When Cu2O (space group Pn-3m) is calculated with MS2, the me* is 0.97 m₀. Experiment gives it an electron mass of 0.96 m_e.
When ordered Mg0.75Cd0.25O (space group Cm) (pressure: 4 GPa) is calculated with DFT (LDA), the me* is 0.29 m₀.
When Cu2FeSnSe4 (space group I-42m) (-1.5% uniaxial strain along [110], other dimensions held) is calculated with DFT (PBEsol), the density of states N(E) averaged over approximately EF ± 0.2 eV is 0.454 states/eV per atom, the spin polarization near the Fermi level is -44.14 %, the maximum local spin moment is 2.945 μB, the ΔE vs. the undeformed cell is 1.688 meV/atom and the applied uniaxial stress (σ > 0 for tension) is -1.523 GPa.
We ran DFT (PBEsol) on TiHfLaKO6 (space group Pmm2) and found that its me* is 1.03 m₀.
When ordered In0.8Ga0.2As0.2Sb0.8 (space group Cm) is calculated with DFT (r2SCAN), the mean atomic volume is 32 Å³/atom.
We ran DFT (LDA) on InTe (space group P63/mmc) and found that its elastic modulus C44 is 8.39 GPa.
We ran DFT (LDA) on Tl2VCS (space group P-6m2) (spins alternating (10-11) planes) and found that its mean atomic volume is 19 Å³/atom.
When ordered PbHf0.5Ti0.5O3 (space group P4mm) is calculated with DFT (PBE) (remark: doubtful), the lattice parameter c is 8.513 angstrom.
When ordered HgS0.5Se0.5 (space group P3m1) (-2.25% isotropic strain within the (0001) plane) is calculated with DFT (PBEsol), the mean atomic volume is 27 Å³/atom.
When zinc blende AlP (space group F-43m) (-3% isotropic strain within the (110) plane) is calculated with DFT (PBEsol), the mean atomic volume is 20 Å³/atom.
When ZnSnO3 (space group R3c) is calculated with DFT (PBE), the me* is 0.17 m₀.
When ordered Sn0.25Si0.75C (space group P-43m) (uniaxial strain ε = +0.5% along [111]) is calculated with PBE0@PBE (remark: doubtful: the k-points may have missed a band edge, or a crossing of bands), the calculated bandgap is 3.1 eV.
When HgCu2SiO4 (space group P-3m1) is calculated with rVV10 (remark: doubtful: it includes the strain energy of another functional's geometry), the formation energy per atom is -0.7 eV/atom.
We ran GW (G0W0 from PBE) on HfSiO4 (space group Cmmm) (pressure: 1.5 GPa) and found that its calculated bandgap is 3.8 eV. Experimentally, HfSiO4 (amorphous) at ambient pressure has a band gap of 6.0 eV.
We ran PW91 on SnCO4 (space group C2/m) (remark: doubtful: it includes the strain energy of another functional's geometry) and found that its formation energy per atom is -1.1 eV/atom.
When AlCrWC (space group P63mc) is calculated with MACE-MPA-0 (machine-learned potential) (remark: without LO-TO splitting), the highest Γ-point phonon frequency is 529 1/cm.